Crystal & System & Theory & Remark & Energy to dissolve nitrogen, consuming NH₃ and producing H₂O [eV per N] & Magnitude of the change in the vacuum-level step ΔE_vac due to doping [eV] \\
\hline
unsupported 6-cation-layer ZrO₂ (111) slab cleaved from the monoclinic P21/c phase & bare, doped with 2 N for O and 1 O vacancy per 49 Å² cell, dopants in the middle layers & r²SCAN+rVV10 & not checked against measurements & 3.259 & 0.01 \\